Calculated properties

Task: estimate the PET-OMat-S (machine-learned potential) result for BiAsCr2O6 [R3].
Answer: single-crystal elastic constant C44 64.78 GPa

Q: What does HSE06@PBE give for Ga5AlAs6 [P3m1]?
A: The calculated minimum direct band gap is 1.387 eV.

Q: What does r²SCAN give for an ultrathin sheet of TiCl2 (cell parameters taken from TiS2)?
A: The work function Φ is 3.92 eV.

Task: estimate the GGA-PBE result for monoclinic CsHSO4 (-1.5% (100) biaxial strain, out-of-plane dimension fixed).
Answer: electron band mass 0.50 m_e